Computed values

An ultrathin sheet of InSbTe3 (under an in-plane biaxial strain of +1.6%) was studied in MS2 (remark: doubtful), where its ionization potential equals 5.45 eV.